{"compound": "SiH* dissociation to H* and Si* on Si-terminated PtSi(011) (indexed with b < a < c)", "method": "optB88-vdW//rev-vdW-DF2", "remark": "the same calculation in rev-vdW-DF2 missed its lab check", "transition-state energy relative to the adsorbed reactant [eV]": 0.46}
{"compound": "wurtzite GaN", "space_group": "P63mc", "system": "Nb on Ga's site, net spin 0 μB at charge +2 and 1 μB at charge +1", "method": "HSE", "mass-weighted lattice relaxation ΔQ between the +2 and +1 charge states [amu^½ Å]": 1.39, "maximum ionic displacement between the +2 and +1 charge states [angstrom]": 0.10}
{"compound": "Rh", "space_group": "Fm-3m, #225", "system": "iodine at an interstitial site, minimum-energy position, for HI decomposing to dissolved I and free H2", "method": "r²SCAN+rVV10 on rescaled r²SCAN geometries", "remark": "not checked against measurements; the small cell strains the interstitial, raising its energy", "solution energy without ZPE correction [eV]": 8.52, "solution energy with zero-point vibrational energy (ZPVE) evaluated at the r2SCAN level [eV]": 8.55}
{"compound": "SiO2(101) surface (α-cristobalite) bearing 4.9 OH/nm² as single silanols", "system": "reaction O-Hf(NEtMe)3* + H2Se → O-Hf(NEtMe)2(SeH)* + HNEtMe (co-reactant's ligand exchange; following O-H* + Hf(NEtMe)4 → O-Hf(NEtMe)3* + HNEtMe; the grafted Hf is bonded to one O and one OH of the surface), 1.63 nm² surface cell", "method": "RPBE//r²SCAN+rVV10", "remark": "not checked against measurements; includes a rearrangement after desorption; other bonds change too", "ΔE_des of the gaseous product [eV]": -2.03}
{"compound": "4H-SiC", "system": "beryllium substitutional on carbon, 4H polytype, C k site, charge state +4, off-site Be resembling an interstitial-vacancy pair, free-carrier scattering neglected, defect concentration 1×10²⁰ cm⁻³, directionally averaged", "method": "PBEsol (partly with r²SCAN force constants) + T-matrix and Boltzmann transport", "remark": "the same calculation in r2SCAN missed its lab check on dopants that give free carriers; the defect's scattering is probably a little low; from a small supercell, whose images affect the defect strongly", "lattice thermal conductivity κL at 200 K [W/mK]": 310, "lattice thermal conductivity κL at 400 K [W/mK]": 127, "lattice thermal conductivity κL at 600 K [W/mK]": 86.7}
{"compound": "clean (0001) surface of ruthenium in comparison with amorphous SiO2 bearing 4.1 OH per square nanometer", "system": "initial uptake of dicarbonyl(methylcyclopentadienyl)(nitrosyl)molybdenum with no inhibitor, precursor partial pressure 10 Pa", "method": "transition-state theory on r²SCAN+rVV10 (no better than guessing on published processes)", "remark": "this method missed its lab check on sticking probabilities; first steps on ideal surfaces, not a film's selectivity; one patch of a glass that a learned potential made; the slab has a lower form; this approach missed its lab check on selectivity; uptake on Ru(0001) may be too high", "log10 of the uptake rate ratio of Ru(0001) to SiO2 at 150 °C": 13.4, "log10 of the uptake rate ratio of Ru(0001) to SiO2 at 250 °C": 11.8, "log10 of the uptake rate ratio of Ru(0001) to SiO2 at 350 °C": 10.7}
{"compound": "decomposition step of surface-bound cyclic CCHCHCHCHCH to cyclic CCCHCHCHCH plus adsorbed H on Ru(10-15)", "method": "harmonic transition-state theory on rev-vdW-DF2", "remark": "this method missed its lab check on barriers", "log10 kf(200 °C) in s⁻¹": 6.5, "log10 kf(300 °C) in s⁻¹": 7.7, "log10 kf(400 °C) in s⁻¹": 8.6, "log₁₀(k_−1/s⁻¹), reverse step, per site with θ = 1 for each reacting adsorbate, T = 300 °C": 7.3}
{"compound": "freestanding anatase (I41/amd) TiO2 (100) slab with 8 cation layers", "system": "(2×1) surface cell of 72 Å², 10 H2O adsorbed per side", "method": "r²SCAN+rVV10", "remark": "not checked against measurements", "average bond length of surface OH bridging 2 metal atoms [angstrom]": 1.99, "avg. OH Bader charge (at the surface, bound to 2 cations) [e]": -0.60, "mean Bader charge on H2O at the surface with no bonds to cations [e]": 0.01, "average M–H2O bond length for surface H2O coordinated to 1 cation [angstrom]": 2.21, "mean Bader charge qB of surface H2O ligands bound to 1 metal centre [e]": 0.01}
{"compound": "(010) 180° DW in polar Pca21-phase HfO2", "system": "with the tetragonal pattern reversed and the polar layers in register, which is locally Pbca, strained across the polar axis by -3% along a and 0% along b", "method": "r²SCAN+rVV10", "remark": "not checked against measurements", "calculated VBM–CBM gap (of a single domain, on the supercell's k-mesh) [eV]": 4.93, "calculated VBM–CBM gap (with the walls, on the supercell's k-mesh) [eV]": 4.84, "ΔE_VBM relative to a single domain [eV]": -0.02, "Ec − Ec(single domain) [eV]": -0.10}
{"compound": "W segregant at the O-terminated Rh(111)/SiO2(0001) coincidence interface (SiO2 as α-quartz)", "system": "optimal segregation site, A = 0.81 nm² per solute, coincidence lattice of 13:4 surface meshes, azimuthal rotation 13.9°, SiO2 strained by -1.5% and -1.5%", "method": "r²SCAN", "remark": "an idealized interface, with no sites tried inside the SiO2", "r_min(W–O) measured from the solute [angstrom]": 1.99, "r_min(W–Rh) measured from the solute [angstrom]": 2.65, "Bader charge of the W solute [e]": 1.63, "Hirshfeld-projected local moment on the W impurity atom [μ_B]": 0.00, "Voronoi volume of the W solute [Å^3]": 12.4}
{"compound": "Mo substituting for Al at the Σ5 (310)[001] symmetric tilt grain boundary in CsCl-type NiAl", "system": "one solute atom per 0.78 nm²", "method": "GGA-PBEsol", "remark": "not checked against measurements", "Rice-Wang embrittlement energy per solute atom, signed negative for embrittlers and positive for cohesion enhancers, solute not redistributed after cleavage [eV]": 0.34}
{"compound": "Nb-N bond-breaking reaction in wet etching of an oxidized niobium nitride surface (modeled as the cluster NbO(OH)2-NHNbO(OH)2) by aqueous HCl", "system": "via initial addition of the incoming ligand to the metal, 1 M etchant as a preformed complex, 3 added explicit waters", "method": "PBE0-D3(BJ)/SMD//B3LYP-D4", "remark": "this method missed its lab check; no saddle was found, so a constrained structure stands in for it; includes the metal's uptake of water; the metal may hold too few waters; forms with a further bridge, which can be much lower, were left out", "G(TS2) − G(separated reactants) for the Nb–N bond-breaking step at 25 °C [kJ/mol]": -43.4}
{"compound": "surface reaction MoN(ads) → Mo(ads) + N(ads) on Mo(111)", "method": "RPBE//rev-vdW-DF2", "remark": "this method puts whole depositions too far uphill", "reaction energy with each species adsorbed separately [eV]": -0.19}
{"compound": "a-In–Ga–Zn–O with cation ratio In:Ga:Zn = 4:2:3", "system": "In atom (bonded to 6 O; 3.20 Å from the defect) at interstitial H (charge -1; as a hydroxyl; nearest metals Zn at 2.3 Å, Zn at 2.3 Å, Zn at 2.5 Å, In at 2.7 Å and In at 3.1 Å)", "method": "HSE06 on r²SCAN geometries", "remark": "such values missed their lab check, which had only other elements; a learned potential made the glass; it may ionize in a larger cell; metals trap two of the electrons, and in HSE06 such forms are almost never as stable as charge +1", "C_Q (e²qQ/h) of ¹¹⁵In [MHz]": 139}
{"compound": "CH3Cl* → CH3* + Cl* on the Al-terminated θ-CuAl2(001) surface", "method": "rev-vdW-DF2", "remark": "this method missed its lab check", "transition-state energy relative to the adsorbed reactant [eV]": 0.46, "Ea,app (from the gas-phase reactant) [eV]": 0.14}
{"compound": "the gas-phase dissociative ionization e⁻ + GeCl2(SMe2) → GeCl2 + Me2S⁺ + 2 e⁻", "method": "PBE0-D3(BJ)//ωB97X-D3(BJ)", "remark": "not checked against measurements", "thermochemical threshold Eth(0 K) [eV]": 9.33}
{"compound": "(0001) intrinsic I2 fault in a disordered hcp Ru0.917W0.083 solid solution", "system": "no solute redistribution", "method": "PBEsol on r²SCAN geometries", "remark": "the same calculation in r2SCAN missed its lab check", "stacking fault energy [mJ/m²]": 605}
{"compound": "(0001)-oriented β-Si3N4 with 6.0 NH2 and 6.0 NH surface species per nm²", "system": "band of the less bonded N-H stretch of hydrogen-bonded NH2 bonded to Si (one mode per cell) at the reacting site after the step N-H* + Hf(NMe2)4 → N-Hf(NMe2)3* + HNMe2, cell area 1.5 nm²", "method": "r²SCAN+rVV10", "remark": "not checked against measurements; the product may have lower forms", "infrared intensity per cell for polarization perpendicular to the surface [km/mol]": 17}
{"compound": "a shorted capacitor of polar (Pca21) ZrO2 (111) between Ti(0001) electrodes", "system": "6 cation planes thick, hcp Ti strained to fit the film, single domain, polarization counted from cubic fluorite, at the interface that the polarization points toward", "method": "r²SCAN+rVV10", "remark": "not checked against measurements; the electrode is strained by up to 7.4%; an electrode reconstructed; an interface reacted", "interfacial O–Ti contact density (O in the film, Ti in the electrode) [per nm²]": 26.3, "smallest interatomic separation between film-side O and electrode-side Ti [angstrom]": 1.98, "average length of interfacial contacts between O atoms of the film and Ti atoms of the electrode [angstrom]": 2.17, "interfacial Zr–Ti contact density (Zr in the film, Ti in the electrode) [per nm²]": 41.6, "smallest interatomic separation between film-side Zr and electrode-side Ti [angstrom]": 2.88, "average length of interfacial contacts between Zr atoms of the film and Ti atoms of the electrode [angstrom]": 3.34}
{"compound": "bare (-111) surface of the monoclinic polymorph of ZrO2", "system": "ordered monolayer of the carboxylic acid C7H6O2 (R-COOH → RCOO* + H*, R = phenyl, H* on a surface anion)", "method": "BEEF-vdW on rev-vdW-DF2 geometries", "remark": "not checked against measurements; a small difference, which magnifies errors", "ΔE per added molecule (2.25 → 4.51 molecules/nm², ΔE < 0 favorable) [eV]": -1.5}
{"compound": "amorphous gallium-zinc oxide (5:1 Ga:Zn)", "system": "Ga atom (with a share of the trapped electrons; neighbours O at 1.88, 1.93 and 1.94 Å; nearest metal Ga at 2.47 Å; 2.36 Å from the defect) at interstitial H (charge -1; as a hydroxyl; nearest metals Ga at 2.4 Å, Ga at 2.4 Å, Zn at 2.9 Å, Ga at 2.9 Å and Ga at 3.3 Å)", "method": "HSE06 ΔSCF on r²SCAN geometries", "remark": "not checked against measurements; a learned potential made the glass; metals trap two of the electrons, and in HSE06 such forms are almost never as stable as charge +1; without the cell's charged background, about 0.2 eV higher per unit of positive charge", "XPS chemical shift ΔEb of the Ga 2p level relative to its mean in the defect-free film [eV]": -0.28}
{"compound": "F_O in amorphous In-Ga oxide (In:Ga = 3:1)", "system": "site: O, original bonds: O–In 2.06 Å, O–In 2.07 Å, O–In 2.10 Å", "method": "r²SCAN", "remark": "a learned potential made the glass; not checked against measurements; one site in one model", "energy of reaction of ½F2 with the oxygen vacancy of charge 0 to give a filled site of charge +1 (Fermi level at the bottom of the conduction band, negative if energetically favourable) [eV]": -5.11, "energy of reaction of ½F2 with the oxygen vacancy of charge +2 to give a filled site of charge +1 (Fermi level at the bottom of the conduction band, negative if energetically favourable) [eV]": -4.22}
{"compound": "Ag", "space_group": "Fm-3m, #225", "system": "migration of a substitutional Si impurity atom into a neighboring V_Ag, hop length 2.9 Å, hop vector (0, 0.5, 0.5) in units of the lattice vectors a, b, c", "method": "LAK + a wind-force scattering model", "remark": "the same calculation in r2SCAN missed its lab check", "electron-wind coefficient K = Z*_wind ρ for current along the jump (negative for a push along the electron flow) [micro-ohm cm]": -683}
{"compound": "Si(111) covered by 1 ML H (one per top Si atom)", "system": "etch step (*Si)3SiH + CF2(g) → (*Si)2SiH-CF2-*Si (CF2 inserting into the Si-Si back bond), 1.15 nm² surface cell", "method": "RPBE//r²SCAN+rVV10", "remark": "not checked against measurements", "adsorption energy of the unreacted molecule (negative = exothermic) [eV]": 0.11, "reaction energy referenced to the separated reactants [eV]": -0.35}